Simulation summary

Task: estimate the rev-vdW-DF2//r²SCAN+rVV10 result for H2 adsorbed on amorphous HfO2 with 6.7 OH per nm², carrying the product of O-H* + RuCp2 → O-Ru(C5H5)* + CpH (supercell area of 1.19 nm²) (remark: not checked against measurements; one patch of a glass that a learned potential made; the reference surface relaxed to a lower form).
Answer: adsorption energy of the intact molecule, negative when bound -0.22 eV

Q: What does PBEsol + Landauer transport give for N at a (10$\bar{1}$3)[1$\bar{2}$10] STGB in hcp Ru (interstitial occupancy, solute areal density of 4.5×10¹⁴ cm⁻²) (remark: the same calculation in r2SCAN missed its lab check on pure metals' clean boundaries; may not be converged)?
A: The increase in resistance-area product over the clean boundary is 0.129 fΩ m², the resistance–area product (RA) is 0.449 fΩ m², the ⟨R⟩, average electron reflection probability is 44.0 % and the Landauer G/A is 0.9808 ×10¹⁵ S/m².

Q: What does r²SCAN+rVV10 give for N/V_C-graphene (one N atom, single vacancy, free-standing sheet) (remark: barely checked against measurements)?
A: The E$_{ads}$ at the preferred site (vs. isolated atom, > 0 if bound) is 11.66 eV, the energy relative to ½ N2 (at its deepest site) is -6.89 eV and the energy relative to an adatom on the pristine sheet (at its deepest site) is -11.21 eV.

Q: What does LAK on r²SCAN geometries give for an O atom (bonded to 4 Zn; 2.94 Å from the defect) at an O vacancy (charge +2; the missing O was bonded to 2 In and 1 Zn; nearest metals In at 2.0 Å, In at 2.1 Å, Zn at 2.8 Å, Zn at 3.3 Å and Zn at 3.5 Å) in amorphous indium zinc oxide with an atomic In:Zn ratio of 1:1 (remark: such values missed their lab check; a learned potential made the glass)?
A: The oxygen-17 quadrupolar coupling C_Q is 2.54 MHz.

Q: What does optB88-vdW//r²SCAN+rVV10 give for the reaction C6H11O* + H2 → C6H12O + H* at a full inhibitor layer of 3-hexyne (bound by hexyne + H* → C6H11*; 3.0 per nm²) on hydroxylated monoclinic ZrO2(-111), with 4.5 bridging OH per nm² (1.33 nm² cell) (remark: r2SCAN+rVV10 missed its lab check on layers' densities and losses; a higher saddle may lie on the way)?
A: The activation energy E$_a$ referenced to the adsorbed state is 1.31 eV and the E$_{TS}$ relative to the separated reactants is 1.24 eV.

Task: estimate the optB88-vdW//r²SCAN+rVV10 result for the reaction Ru(tmm)(CO)3 → Ru(tmm)(CO)2* + CO* (Ru(tmm)(CO)3 = tricarbonyl(trimethylenemethane)ruthenium) at a full inhibitor layer of acetylacetone (enol) (bound by Hacac → C5H7O2* + ½ H2; 2.7 per nm²) on clean cobalt (0001) surface (supercell area of 1.47 nm²) (remark: not checked against measurements; the inhibitors move aside, over an unknown barrier).
Answer: reaction energy from the separated reactants to the adsorbed products -0.22 eV

Q: What does HSE06 give for an iron atom occupying a silicon lattice site in sinoite (N$_2$OSi$_2$) (q = +1, S = 3/2, approximately C1 symmetry) (remark: the ground state is unsure)?
A: The total iron spin population is 3.04 electrons, the total nitrogen spin population is -0.28 electrons, the total oxygen spin population is 0.17 electrons and the total silicon spin population is 0.07 electrons.

Task: estimate the rev-vdW-DF2 result for N$_2$ on p(2×1)-O/W(110), 0.5 ML O in threefold hollows (molecularly adsorbed at 0.88 per nm²).
Answer: closest bonding distance of adsorbate N to surface W 2.12 angstrom

Q: What does ωB97X-D3(BJ) give for gaseous Ru(EtCp)Me(CO)⁻ (doublet, anion of: carbonyl(ethylcyclopentadienyl)(methyl)ruthenium)?
A: The Hirshfeld atomic charge of Ru is 0.21 e, the q$_{Hirshfeld}$(EtCp) is -0.51 e, the methyl ligand charge (Hirshfeld) is -0.35 e, the Hirshfeld charge on the CO ligand is -0.36 e, the unpaired spin population on ruthenium from Hirshfeld analysis is 0.79 and the Hirshfeld spin population on the ethylcyclopentadienyl ligand is 0.11.

Task: estimate the RPBE ΔSCF on r²SCAN+rVV10 geometries result for a surface Mo atom (bonded to 2 O and 10 Mo, and to F of the adsorbate; 1.1 Å below the adsorbate-free surface's top heavy atom) beside intact adsorbed HfF4 on Mo(110) with half a monolayer of O adsorbed at three-fold hollows in a (2×1) pattern (areal coverage of 0.89 per square nanometer) (remark: its lab check passed, but had no case like this).
Answer: binding energy E$_b$ of the molybdenum 3d5/2 level with respect to the Fermi energy after calibration to one experimental line 228.27 eV and Mo 3d5/2 binding energy shift relative to the substrate peak 0.37 eV

Q: What does DLPNO-CCSD(T)/CBS//B3LYP-D4 plus ωB97M-V/SMD solvation with no outer waters give for C$_3$H$_3$NS binding to [In(H$_2$O)$_6$]³⁺ in water (giving [In(C$_3$H$_3$NS)(H$_2$O)$_5$]³⁺ + H$_2$O) (ligand, in any protonation state: thiazole) (remark: the same calculation in ωB97M-V/SMD missed its lab check; the method's mean absolute error on like measurements is 9.5 log units)?
A: The log₁₀ K$_{bind}$ (25 °C) is 2.0.

Task: estimate the r²SCAN-D4//ωB97X-D3(BJ) result for the gas-phase dissociative electron attachment e⁻ + iPr-amd → CH3CNCH(CH3)2⁻ + NiPr (parent molecule: the neutral radical of the N,N'-diisopropylacetamidinato ligand) (remark: not checked against measurements).
Answer: thermodynamic energy threshold E$_{thr}$ at 0 K 2.86 eV